Q: What does DD-RSH-CAM give for triclinic C6H2B2Cl2S4 [P-1, No. 2] (at 2 GPa)?
A: The calculated smallest direct gap is 5.225 eV.